Computed values

When an Ag_Si center in 4H-SiC in P63mc (4H polytype, charge +1, spin 1, on the hexagonal site of Si, about C1 symmetry, nucleus: Ag with 4 C at 2.12 to 2.15 Å, part of the defect, 2.14 Å from the atom with the most spin) is calculated with DD-PBE0 on HSE06 geometries (remark: transition-metal guests' couplings missed their lab check; the orbital term is left out, and may be large), the anisotropic ¹⁰⁷Ag hyperfine constant b (A_∥ = a + 2b) is 9.88 MHz.
When the reaction Zr-O + H2S → Zr-SH + H-O of one molecule with one Zr-O bond in a-ZrO2 (at one 2.23 Å bond chosen for a low-lying TS, where the attacked Zr has 6 O neighbors and the leaving O has 4 Zr, at 96°, 100° and 121° to the bond) is calculated with PBE0-D3(BJ) on r²SCAN+rVV10 geometries (remark: barely checked against measurements; a learned potential made the glass; other bonds change too; probably about 0.2 eV too low, to judge by coupled cluster on molecules; the search is unsure in glasses with a metal; the attacked bond doesn't fully break), the reaction barrier measured from the free molecule and the empty glass is 0.91 eV.
When ZB AlN containing 4.17% gallium and 4.17% yttrium (cation basis) (0 GPa, Al44Ga2Y2N48 quasirandom supercell, single configuration) is calculated with r²SCAN+rVV10, the mean atomic charge of Al from Bader analysis is 2.49 e, the mean atomic charge of Y from Bader analysis is 1.95 e, the mean atomic charge of Ga from Bader analysis is 1.62 e and the mean atomic charge of N from Bader analysis is -2.43 e.
We ran DFT (r2SCAN) on an O atom (bonded to 2 Ga and 1 Zn; 3.03 Å from the defect) at interstitial H (charge -1; as H on metal; nearest metals Zn at 1.7 Å, Ga at 1.7 Å, Zn at 2.8 Å, Ga at 3.1 Å and Ga at 3.1 Å) in amorphous ternary oxide containing gallium and zinc in a mole ratio of 5 to 1 (remark: not checked against measurements; a learned potential made the glass; usually not the lowest form at this charge; without the cell's charged background, about 0.2 eV higher per unit of positive charge; with the core hole its sign may differ) and found that its initial-state O 1s binding energy relative to the average for oxygen in the defect-free film is -0.34 eV and its initial-state O 1s core-level binding energy shift relative to the same atom in the defect-free structure is -0.08 eV.
When near-interface O interstitial in SiO2/Si(111) (9.0 Å into the Si from interface 2, bonded to 2 Si at charge 0, Fermi level at the VBM of Si, against O2 molecules) is calculated with DFT (r2SCAN) (remark: one site in one model; not checked against measurements), the E^f (q = 0) is -2.82 eV.
When a surface O atom (bonded to H, and to Si of the adsorbate; donating an H bond to O; 0.6 Å above the adsorbate-free surface's top heavy atom) beside reacted SiCl2 (turned into Cl2HOSi (with OH from the slab, on Si)) on OH/H-terminated Si(100)-(2×1) (one of each per dimer, all OH on the same side of the dimer row) (adsorbed at an areal density of 0.85/nm²) is calculated with r²SCAN on r²SCAN+rVV10 geometries (remark: the surface is metastable, as it has a lower form; other products may be lower), the O Bader charge (ground state) is -1.50 e and the net Bader charge of the core-ionized oxygen atom, core-hole charge included is -0.93 e.
When the loss of one I atom from adsorbed CH3CH2I to the Ir(111) surface, leaving C2H5* and I*, at a CH2CHCH2 precoverage of 2.9 per nm² (A = 1.03 nm²) is calculated with rev-vdW-DF2 (remark: not checked against measurements), the energy change of the surface reaction, each species adsorbed on its own is -1.24 eV.
We ran r²SCAN on r²SCAN+rVV10 geometries on a C atom (in C8H26HfN4; bonded to 3 H and N; one of 8 alike) of reacted Hf(NMe2)4 (turned into C8H26HfN4 (with H2 from the slab, on O)) on hydroxylated β-Ga2O3(010) at a terminal OH coverage of 5.8 nm⁻² and a bridging OH coverage of 5.8 nm⁻² (adsorbed at an areal density of 0.73/nm²) (remark: other products may be lower) and found that its C Bader charge (ground state) is 0.43 e, its net Bader charge of the core-ionized carbon atom, core-hole charge included is -0.74 e, its adsorbate Bader electron gain in the core-hole state (overstates charge transfer) is 0.10 and its initial-state C 1s CLS range over like atoms (max − min) is 0.64 eV.